Calculated properties

potassium hexafluoroarsenate (R$\bar{3}$, #148), +3% [0001] uniaxial strain
functional: PBEsol
static dielectric constant: 7.7

Mg$_2$PbSe$_4$ (I$\bar{4}$2m, #121)
functional: r²SCAN
remark: doubtful
static dielectric constant: 9.6

LaAl$_2$GaN$_4$ (Pmm2, #25)
functional: r²SCAN
static dielectric constant: 14.5

KSrP (F$\bar{4}$3m, #216)
functional: PBEsol
static dielectric constant: 9.9

RbPtO6I (P312), +0.8% biaxial strain in the (11-20) plane
functional: r²SCAN
static dielectric constant: 6.9

KYS2 (R-3m), +2% biaxial strain in the (11-20) plane
functional: r²SCAN+D3(BJ)-ATM
static dielectric constant: 11.2

Fr$_2$CsK$_3$Cl$_6$ (C2/m, #12)
functional: PBEsol
static dielectric constant: 6.0

RbNa$_2$SbO$_4$ (I$\bar{4}$2m, #121), (001) biaxial strain, ε = +3%
functional: r²SCAN+D3(BJ)
static dielectric constant: 6.6

β-gallium nitride, (110) biaxial strain, ε = -1.2%
functional: PBEsol
static dielectric constant: 10.2
observed: unstrained GaN (zincblende, F-43m): static permittivity = 9.3

RbMg$_4$As$_3$ (P4/mmm, #123)
functional: PBEsol
remark: doubtful
static dielectric constant: 15.3

CaCl4 (P-1), on the lattice of SrCl4
functional: r²SCAN
static dielectric constant: 9.6

KB$_2$SbO$_6$ (R$\bar{3}$, #148)
functional: PBEsol
static dielectric constant: 6.8

BeCdGeS3O (P1), -2% biaxial strain in the (010) plane
functional: PBEsol
static dielectric constant: 10.2

SrCl4 (P-1)
functional: r²SCAN
static dielectric constant: 8.8

Cs$_2$K$_2$ZnP$_2$ (R$\bar{3}$m, #166), (11$\bar{2}$0) biaxial strain, ε = +1.5%
functional: PBEsol
remark: doubtful
static dielectric constant: 9.8

Na$_2$BaSrAs$_2$ (P$\bar{4}$m2, #115)
functional: r²SCAN
remark: doubtful
static dielectric constant: 10.0

Zn$_6$TiO$_8$ (Fm$\bar{3}$m, #225), +1.5% strain along the [111] axis, no transverse cell relaxation
functional: PBEsol
static dielectric constant: 33.9

LiZrPtIn (F$\bar{4}$3m, #216)
functional: PBEsol
static dielectric constant: 25.6

ScSi$_2$NbO$_8$ (I$\bar{4}$m2, #119)
functional: PBEsol
static dielectric constant: 14.8

KVOBr$_3$Cl (P1, #1), (001) biaxial strain, ε = +0.75%
functional: r²SCAN
remark: doubtful
static dielectric constant: 7.0

SrZrSeO$_6$ (P312, #149)
functional: PBEsol
static dielectric constant: 14.5

Al$_2$TeSe$_4$ (I4/m, #87)
functional: r²SCAN
static dielectric constant: 16.7

10H-silicon carbide (P3m1, #156), (10$\bar{1}$0) biaxial strain, ε = +0.5%
functional: PBEsol
static dielectric constant: 10.7
observed: unstrained SiC (phase not stated): static permittivity = 10.03

BaSr2La3N3O3 (Cm)
functional: r²SCAN
static dielectric constant: 41.6

ZnIn2SiO6 (R3)
functional: r²SCAN
static dielectric constant: 14.9

Y$_6$MoO$_{12}$ (R$\bar{3}$, #148), shear strain of +4.5% between the [11$\bar{2}$0] and [1$\bar{1}$00] directions
functional: PBEsol
static dielectric constant: 29.0

rubidium hexafluorobromate (R$\bar{3}$m, #166)
functional: r²SCAN+D3(BJ)-ATM
static dielectric constant: 6.4

cadmium metastannate (P2$_1$/m, #11), -1.5% [010] uniaxial strain
functional: PBEsol
remark: doubtful
static dielectric constant: 10.3

BaSrSb$_2$O$_4$Cl$_2$ (Amm2, #38)
functional: GAM
static dielectric constant: 14.2

Be2ZnHgS4 (P-42m)
functional: r²SCAN
static dielectric constant: 10.2

Ba$_2$ZnF$_6$ (P$\bar{3}$m1, #164), -0.75% [0001] uniaxial strain
functional: PBEsol
static dielectric constant: 16.2

AuBO2 (Cc)
functional: PBEsol
remark: doubtful
static dielectric constant: 6.0